* unsupported 8-cation-layer (001) slab cleaved from ferroelectric o-Hf0.5Zr0.5O2 (Pca21), polar axis along c, alternating Hf and Zr planes, clean surfaces labeled by the as-cut polarization: r2SCAN+rVV10 (remark: not checked against measurements; the film left that phase as it relaxed, and what it became depends on the search) excess normal force per unit width per face along the 5.04 Å cell edge (positive in tension) -1.30 N/m, excess stress per surface transverse to the 5.04 Å cell edge (positive values tensile) 6.83 N/m, absolute excess shear stress per surface along the 5.04 Å lattice vector 4.02 N/m